DFT results

Calculations on CaCs2H6Sr (Fm-3m, no. 225) with derived from G0W0 with the Bethe-Salpeter equation (from r²SCAN) yield a theoretical absolute offset of the optical energy gap from 5.2 eV of 0.19 eV.